DFT results

We ran PBEsol on a neutral Se vacancy in Cd2SSe (R-3m) (28-atom cell) and found that its density of states within about 0.4 eV of the Fermi level is 0.117 states/eV per atom.

When the titanium carbide TiC (No. 139) is calculated with PBEsol, the density of states within about 0.4 eV of the Fermi level is 0.161 states/eV per atom, the Drude plasma energy (mean over directions) is 3.563 eV, the Drude plasma energy (in the basal plane) is 3.576 eV, the Drude plasma energy (along c) is 3.537 eV, the resistivity times mean free path, ρλ (mean over directions) is 23.89 10⁻¹⁶ Ω m² and the resistivity times mean free path, ρλ (in the basal plane) is 23.81 10⁻¹⁶ Ω m².

When a nitrogen-on-oxygen substitution in delafossite PdCoO2 (with 7.14% nitrogen) is calculated with PBE (remark: doubtful), the density of states within about 0.4 eV of the Fermi level is 0.432 states/eV per atom.

We ran r2SCAN on a neutral B interstitial in AlB2-type YB2 (P6/mmm) (under -1% of biaxial strain in the (0001) plane, 36-atom cell) and found that its density of states within about 0.4 eV of the Fermi level is 0.275 states/eV per atom.